DFT results

Calculations on an O atom (in H3O2Si; bonded to H and O; accepting an H bond from O, donating an H bond to O) of the adsorbed product of the step O-SiH3* + H2O2 → O-SiH2(OOH)* + H2 (earlier: SiH3(NiPr2) binds at O-H and loses NiPr2 as HNiPr2) on low-cristobalite SiO2 (101) facet terminated by single silanols at 4.9/nm² (coverage 0.61 per nm²) with HSE06 ΔSCF on r²SCAN+rVV10 geometries (remark: not checked against measurements; the product may have lower forms; less sure, as electrons probably drifted into a level that the hole pulls down) yield a core-level O 1s binding-energy shift (relative to O bonded to H and O in gaseous H2O2) of -1.29 eV.
With DFT-r2SCAN, we obtain for a Co-on-Y substitution (CoY) in cubic yttrium sesquioxide (on the Y site with 6 O neighbours at a mean 2.28 Å, net spin 3 μB at charge +1 and 4 μB at charge 0, in a metastable form at charge +1) (remark: the same atoms are lower as another defect; the host also self-traps holes; such energies were too low in their lab check) a vertical photoionization energy (hole release from charge +1) of 1.77 eV.
Calculations on an O atom (bonded to 2 In and 1 Ga; 2.52 Å from the defect) at an O vacancy holding two H (charge +2; as one H on metal and a hydroxyl; the missing O was bonded to 4 In; nearest metals In at 2.1 Å, In at 2.5 Å, In at 2.6 Å, In at 3.1 Å and In at 3.7 Å) in amorphous In-Ga-Zn-O (In:Ga:Zn = 3:1:1) with DFT-r2SCAN (remark: such values missed their lab check; a learned potential made the glass) yield a quadrupole coupling C_Q of ¹⁷O of 5.46 MHz and a field-gradient asymmetry η of 0.36.
Calculations on Sb substituting for Si at the coincidence interface of Si-terminated CoSi2(111) with Ti(0001) (one solute atom per 0.86 nm², matched at 7:12 surface cells, rotated by 10.9°, Ti strained by -2.2% and -2.2%) with DFT-PBEsol (remark: the same calculation in r2SCAN missed its lab check; an idealized interface, with no sites tried inside the Ti; the partner has distorted; the fracture surfaces are metastable; the interface was relaxed in a higher electronic state; the conductor would break within itself first) yield a Rice-Wang change in the work of separation per solute atom (negative if embrittling) (solute on the Ti fracture surface) of -1.64 eV.
With harmonic transition-state theory on optB88-vdW//rev-vdW-DF2, we obtain for the reaction Ni(Me-amd)* → Ni* + Me-amd* on Al-terminated NiAl(100) (Me-amd: N,N'-dimethylacetamidinate) (remark: the same calculation in rev-vdW-DF2 missed its lab check on barriers; an earlier saddle may be higher) a log10 of the forward rate constant in s⁻¹ (200 °C) of 7.2, a log10 of the forward rate constant in s⁻¹ (300 °C) of 8.3, a log10 of the forward rate constant in s⁻¹ (400 °C) of 9.0 and a log10 of the backward rate constant in s⁻¹ (300 °C, per site at unit coverages) of 5.2.
With DFT-HSE06, we obtain for a Ti-on-Hf substitution neighboring a F-on-O substitution (TiHf–FO) in ordered Hf0.5Zr0.5O2 (space group Pc) (an ordered alloy, in its lowest form at each charge) (remark: the supercell may bias an open shell's anisotropy; not checked against measurements) a lowest principal value of the elastic dipole (positive if it expands the crystal) (charge 0) of -3.7 eV, a middle principal value of the elastic dipole (positive if it expands the crystal) (charge 0) of -1.1 eV and a highest principal value of the elastic dipole (positive if it expands the crystal) (charge 0) of 0.5 eV.
Calculations on Ca migration by the vacancy mechanism in CuAl2 (space group I4/mcm) (on Al's site, paired with a vacancy of Al) with optB86b-vdW on r²SCAN geometries (remark: not checked against measurements; an upper bound; activation energies built on it missed their lab check) yield a migration barrier (within the (110) plane) of 1.82 eV, a upper bound on the migration barrier (in all three dimensions) of 2.17 eV and a top of the highest hop in which the guest moves (above the lowest guest-vacancy pair) of 1.40 eV.
With r²SCAN+rVV10, we obtain for a cluster of 6 Mg atoms on a single layer of 1T-PtSe2 (lowest heaped or upright form) a shortest Mg-Mg distance within the cluster of 2.82 Å, a shortest distance to a surface Se atom of 2.59 Å, a net Hirshfeld spin moment on the cluster of 0.0 μB and an adhesion energy against the free cluster frozen in this shape (positive if bound) of 5.79 eV.